Simulation summary

| formula | space group | system | functional | remark | result |
|---|---|---|---|---|---|
| ferroelectric LiNbO₃ | R3c | Fᵢ⁰, 40-atom simulation cell | vdW-DF | - | total magnetic moment per cell 1 μ_B; maximum local spin moment 0.480 μ_B |
| RaCrS₂ | P4/nmm | Se_S (6-fold site), substituted fraction x = 1/16 | HSE12s | - | total magnetic moment per cell 32 μ_B; maximum local spin moment 3.546 μ_B |
| MgZrNb2O8 | C2 | neutral Mg-on-Nb antisite (site 1 of 2), 24-atom cell | r2SCAN | - | total magnetic moment per cell 3 μ_B; maximum local spin moment 0.712 μ_B |
| Cd₆S₄SeTe | R3 | In_Cd (next to 3 S and 1 Se), substituted fraction x = 1/12 | HSE06 | doubtful | total magnetic moment per cell 0.500 μ_B; maximum local spin moment 0.165 μ_B |
| TiNbF₆ | Fm-3m | Ti_Nb⁰, 32-atom simulation cell | PBEsol | - | total magnetic moment per cell 11 μ_B; maximum local spin moment 1.065 μ_B |
| rhombohedral LaAlO₃ | R-3c | Nb_La, substituted fraction x = 1/8 | r2SCAN | - | total magnetic moment per cell 2 μ_B; maximum local spin moment 1.505 μ_B |
| orthorhombic LaVO₃ | - | H_O (5-fold site), substituted fraction x = 1/24 | HSE06 | not the ground state | total magnetic moment per cell 17 μ_B; maximum local spin moment 1.991 μ_B |
| chalcopyrite CdSnAs₂ | - | In_Sn, substituted fraction x = 1/8 | PBEsol | doubtful | total magnetic moment per cell 0.347 μ_B; maximum local spin moment 0.029 μ_B |
| gurimite (Ba₃V₂O₈) | - | Zr_Ba (6-fold site), 8.33% Zr doping | r2SCAN | - | total magnetic moment per cell 2 μ_B |
| LiZrNiIn | F-43m | Ni_In⁰, 32-atom simulation cell | r2SCAN | - | total magnetic moment per cell 3 μ_B; maximum local spin moment 1.140 μ_B |
| PdF4 | I41md | Au substituting for Pd, 1 in 8 | WC | - | total magnetic moment per cell 1 μ_B; maximum local spin moment 0.282 μ_B |
| CoPt₂Ni₂ | R3m | Oᵢ⁰, 35-atom simulation cell | HSE06 | doubtful: the cells may be in different spin or electronic states, so their differences needn't come from the stated change | total magnetic moment per cell 32.65 μ_B; maximum local spin moment 2.276 μ_B |
| inverse spinel NiMn₂O₄ | Imma | V_O⁰ (next to 3 Mn and 1 Ni), 28-atom simulation cell | PBEsol | doubtful: the moment doesn't fit the electron count, so bands are partly filled on this k-mesh | total magnetic moment per cell 1.467 μ_B; maximum local spin moment 3.961 μ_B |
| Ga2AlPAs2 | C2 | neutral As vacancy (site 3 of 4), 48-atom cell | TASK | - | total magnetic moment per cell 1 μ_B; maximum local spin moment 0.280 μ_B |
| ordered Hg₀.₅Zn₀.₅C₂N₂S₂ | P1 | P_S, substituted fraction x = 1/8 | r2SCAN | - | total magnetic moment per cell 1 μ_B; maximum local spin moment 0.228 μ_B |
| Bi₂Si₃O₉ | P6₃/m | Ru_Bi, substituted fraction x = 1/4 | r²SCAN+rVV10 | - | total magnetic moment per cell 1 μ_B; maximum local spin moment 0.802 μ_B |
| LiScC₂O₆ | R-3 | V_C⁰, 30-atom simulation cell | r²SCAN+D3(BJ) | - | total magnetic moment per cell 2 μ_B; maximum local spin moment 0.652 μ_B |
| VCrPd₁₄ | P4/mmm | v_Pd⁰ (site 4 of 5), 32-atom simulation cell | TASK | doubtful | total magnetic moment per cell 7.639 μ_B |
| KScSeTe | R3m | neutral Se vacancy, 28-atom cell | r2SCAN | doubtful: the moment doesn't fit the electron count, so bands are partly filled on this k-mesh | total magnetic moment per cell 1.553 μ_B; maximum local spin moment 0.140 μ_B |
| t-LaVO₄ | - | Sc_V, substituted fraction x = 1/6 | PBEsol | doubtful: the moment doesn't fit the electron count, so bands are partly filled on this k-mesh | total magnetic moment per cell 1.333 μ_B; maximum local spin moment 0.245 μ_B |
| In₂GaSe₂S | P3m1 | S_Ga⁰ (site 1 of 2), 36-atom simulation cell | Hartree-Fock | - | total magnetic moment per cell 1 μ_B; maximum local spin moment 0.593 μ_B |
| Mg2SiO4 | P-3m1 | Mn substituting for Mg (site 1 of 2), 1 in 12 | vdW-DF-cx | - | total magnetic moment per cell 5 μ_B; maximum local spin moment 4.658 μ_B |
| MgGeNb2O8 | Cm | neutral Mg interstitial, 36-atom cell | mBEEF | - | total magnetic moment per cell 2 μ_B; maximum local spin moment 0.735 μ_B |
| BaLa₂FeS₅ | I4/mcm | Cr_Fe, substituted fraction x = 1/4 | PBEsol | doubtful: it relaxed to a cell whose proportions differ from the given one's by over 8% | total magnetic moment per cell 14 μ_B; maximum local spin moment 2.972 μ_B |
| TiPt₂Se₃Te₃ | P3m1 | P_Te (site 1 of 3), substituted fraction x = 1/12 | HSE06+D3(BJ) | - | total magnetic moment per cell 1.424 μ_B; maximum local spin moment 0.450 μ_B |
| delafossite CuAlO₂ | R-3m | Ni_Al, substituted fraction x = 1/7 | PBEsol | - | total magnetic moment per cell 1 μ_B; maximum local spin moment 0.916 μ_B |
| NbWSe₂Te₂ | P3m1 | vanadium incorporated on the Nb sublattice (next to 3 Se and 3 Te), 25% V doping | rev-vdW-DF2 | doubtful | total magnetic moment per cell 1.121 μ_B |
| Ag₃TeSe₃Br | R3m | As_Se, substituted fraction x = 1/12 | PBEsol+SOC | - | total magnetic moment per cell 0.994 μ_B; maximum local spin moment 0.227 μ_B; magnitude of the largest atomic orbital magnetic moment 0.005 μ_B |
| ordered GaAs₀.₁₂₅Sb₀.₈₇₅ | Amm2 | Asᵢ⁰, 32-atom simulation cell | r²SCAN+D3(BJ)-ATM | - | total magnetic moment per cell 1 μ_B; maximum local spin moment 0.317 μ_B |
| YAlO₃ | Pnma | Sn_Y, substituted fraction x = 1/8 | r2SCAN | - | total magnetic moment per cell 1 μ_B; maximum local spin moment 0.245 μ_B |
| perovskite KNiF₃ | Pm-3m | V_Ni⁰, 40-atom simulation cell | WC | - | total magnetic moment per cell 0.056 μ_B; maximum local spin moment 1.582 μ_B |
| SrIn₂SnO₆ | R3 | In_Sn⁰, 40-atom simulation cell | PBEsol | - | total magnetic moment per cell 1 μ_B; maximum local spin moment 0.155 μ_B |